Within DFT-r2SCAN, IrAg7 [Fm-3m] (under 9 GPa pressure) is found to have a lattice constant a of 7.966 Å, a density of 12.45 g/cm³, a mean distance to the nearest neighbour of 2.816 Å, a shortest distance from Ir to its first shell of neighbours of 2.816 Å, a longest distance from Ir to its first shell of neighbours of 2.816 Å and a change in volume of -5.830 %.

Y3Ni [Cmcm] was studied in DFT-r2SCAN, where its lattice constant a equals 3.603 Å, its lattice constant b equals 12.20 Å, its lattice constant c equals 9.838 Å, its density equals 4.997 g/cm³ and its mean distance to the nearest neighbour equals 2.774 Å.

rhombohedral lanthanum aluminium oxide was studied in DFT-HSE06, where its lattice constant a equals 5.358 Å, its lattice constant c equals 13.06 Å, its density equals 6.560 g/cm³ and its mean distance to the nearest neighbour equals 2.019 Å. In the lab, it shows a = 3.791 Å (perovskite, 298 K, pseudocubic) and a density of 6.51 g/cm³ (pseudocubic perovskite, single crystal, 298 K).

Ta8SeS3 [I4mm] (at 6 GPa) was studied in r2SCAN+D3(BJ), where its lattice constant a equals 4.657 Å, its lattice constant c equals 18.20 Å, its density equals 13.65 g/cm³, its mean distance to the nearest neighbour equals 2.577 Å, its shortest distance from Se to its first shell of neighbours equals 2.605 Å and its longest distance from Se to its first shell of neighbours equals 3.298 Å.

Within DFT-PBEsol, Ba2Zn2AsSbF2 [P4mm] is found to have a lattice constant a of 4.295 Å, a lattice constant c of 9.537 Å, a density of 6.043 g/cm³ and a mean distance to the nearest neighbour of 2.620 Å.

Ba2FePbS6 [P4/mmm] was studied in DFT-r2SCAN, where its lattice constant a equals 5.035 Å, its lattice constant c equals 9.861 Å, its density equals 4.849 g/cm³ and its mean distance to the nearest neighbour equals 2.603 Å.

Ag3Cu3Sn2 [R3m] was studied in DFT-r2SCAN, where its lattice constant a equals 4.535 Å, its lattice constant c equals 22.28 Å, its density equals 9.435 g/cm³ and its mean distance to the nearest neighbour equals 2.724 Å.

HfZrSe10 [Amm2] (under biaxial strain of -3.6% in the (001) plane) was studied in r2SCAN+D3(BJ), where its lattice constant a equals 11.89 Å, its lattice constant b equals 3.560 Å, its lattice constant c equals 13.92 Å, its density equals 5.970 g/cm³, its mean distance to the nearest neighbour equals 2.528 Å and its shortest distance from Hf to its first shell of neighbours equals 2.687 Å.